Computed values

r2SCAN meta-GGA run on tetragonal Ga₃Au₄AgCa₂ (P4̄m2, #115) finished: R(450 nm) = 64 %, R(550 nm) = 72 %, R(633 nm) = 75 %, R(650 nm) = 75 %
r²SCAN+rVV10 run on cubic YbPo (Fm3̄m, #225) finished: wavelength of the reflectance dip = 660 nm, reflectance at the dip = 21 %